Formula & Space group & Case & Method & Remark & Result \\
\hline
La2MgO4 & #139 & (001) in-plane biaxial strain of +1.6% & DFT (PBE) & doubtful & harmonic mean of the directional hole effective masses 2.342 m_e \\
InLiCs2Cl4 & #99 & fixed Cs2LiAgCl4 cell & DFT (PBEsol) & doubtful & harmonic mean of the directional hole effective masses 1.175 m_e \\
W2SSe3 & - & sheet & DFT (r2SCAN) & - & harmonic mean of the directional hole effective masses 0.445 m_e \\
RbKNb2O6 & P4/mmm & - & DFT (PBEsol) & doubtful & harmonic mean of the directional hole effective masses 1.538 m_e \\
PbSnSSe & - & nanosheet & GLLB-SC & - & harmonic mean of the directional hole effective masses 0.208 m_e \\
ordered Sn0.25Ge0.75O2 & #65 & - & revPBE+D3(BJ) & - & harmonic mean of the directional hole effective masses 1.457 m_e \\
Ti2SrPbO6 & #38 & - & mBJ & doubtful & harmonic mean of the directional hole effective masses 1.051 m_e \\
LaFeAl2O6 & R32 & on the lattice of LaLuAl2O6 & DFT (PBE) & - & harmonic mean of the directional hole effective masses 0.868 m_e; maximum spin magnetic moment on a single atom 3.926 μB \\
Mo4Se3Te5 & P3m1 & - & rev-vdW-DF2 & doubtful & harmonic mean of the directional hole effective masses 1.994 m_e \\
Zn6S5Se & #156 & (0001) in-plane biaxial strain of +1.5% & GLLB-SC & - & harmonic mean of the directional hole effective masses 0.470 m_e \\
In6P5As & #8 & uniaxially strained by -2% along [001] & DFT (PBEsol) & - & harmonic mean of the directional hole effective masses 0.085 m_e; E_strain 2.985 meV atom⁻¹; tension-positive uniaxial stress -1.709 GPa \\
GeTi3O8 & #149 & uniaxially strained by -4.5% along [0001] & DFT (r2SCAN) & doubtful & harmonic mean of the directional hole effective masses 2.661 m_e \\
PbSi2N4 & #122 & - & LAK & doubtful & harmonic mean of the directional hole effective masses 3.155 m_e \\
MgSnO3 & R32 & - & DFT (PBE) & - & harmonic mean of the directional hole effective masses 2.149 m_e \\
Ge2N2O & #36 & - & LDA+SOC & - & harmonic mean of the directional hole effective masses 1.476 m_e \\
Na4TeO5 & #2 & at 12 GPa & DFT (PBE) & doubtful & harmonic mean of the directional hole effective masses 5.715 m_e \\
AlScYN3 & #44 & - & DFT (PBE) & - & harmonic mean of the directional hole effective masses 0.385 m_e \\
CdSrF4 & #166 & - & DFT (PBE) & doubtful & harmonic mean of the directional hole effective masses 4.264 m_e \\
ordered Sc0.25Al0.75N & #156 & - & DFT (PBEsol) & - & harmonic mean of the directional hole effective masses 1.333 m_e \\
SnOsSe & #31 & - & DFT (PBEsol) & - & harmonic mean of the directional hole effective masses 1.013 m_e; G_Hill 89.08 GPa; Young's modulus (Voigt–Reuss–Hill average) 220.8 GPa; Poisson's ratio (Hill) 0.239; vL (polycrystal) 4.845 km/s \\
GaScP2O8 & #81 & +2% (001) biaxial strain, out-of-plane dimension fixed & DFT (PBE) & doubtful & harmonic mean of the directional hole effective masses 4.553 m_e \\
orthorhombic magnesium germanium nitride & - & (001) in-plane biaxial strain of -0.75% & PBEsol+D3 & - & harmonic mean of the directional hole effective masses 0.572 m_e; E_strain 1.362 meV atom⁻¹; mean in-plane normal stress in the tension-positive convention -2.466 GPa \\
scandium thiophosphate & #82 & - & DFT (PBEsol) & - & harmonic mean of the directional hole effective masses 1.052 m_e \\
GeSn2N4 & #6 & - & DFT (PBEsol) & doubtful & harmonic mean of the directional hole effective masses 1.626 m_e \\